Task: estimate the DFT-r2SCAN result for substitutional Cu on the Al site at the Σ3 (111)[1-10] symmetric tilt grain boundary of CsCl-type NiAl (solute at the most compressed Al site of the GB, 1 atom per 0.57 nm²) (remark: not checked against measurements).
Answer: E_seg vs. substitutional solute in bulk NiAl (E_seg < 0: segregation favored) -0.01 eV